At the LDA level, a two-dimensional crystal of Sb2SeTe2 (remark: doubtful) shows an electron affinity of 4.11 eV.

According to revPBE, MgO6Si2Zn [No. 8] (1:1 superlattice) has a hole mass (harmonic mean over directions) of 3.402 m_e.

At the rev-vdW-DF2 level, Re2SSeTe2 [No. 156] shows an energy of formation of 0.01 eV/atom.

At the LDA level, K2PtSeS [Pmmm] (1 + 1 superlattice) shows a calculated band gap of 0.88 eV.

According to PET-OMAD-S+D3(BJ) (machine-learned potential), a two-dimensional crystal of GaInS2 (parallel bilayer, S-on-Ga stacking) has a binding energy of the two layers of 0.438 J/m².

According to PBEsol, α-iron has a density of 8.552 g/cm³, a mean distance to the nearest neighbour of 2.415 Å, a lattice constant a of 2.789 Å and a mean distance from Fe to its 8 nearest neighbours of 2.415 Å. In experiments on Fe (Im-3m), the density is 7.86 g/cm³ (bc cubic, 293 K) and a = 2.86 Å (α, bcc, 293 K).

According to GFN1-xTB (tight binding), Al2As3Ga2Sb [No. 5] has a shear modulus (Hill average) of 24.92 GPa and a Young's modulus (Hill average) of 65.80 GPa.

At the PBE level, a sheet of CdSc2Se4 (two layers, turned 180°, Se over Sc) (remark: doubtful) shows an ionization energy of 5.19 eV.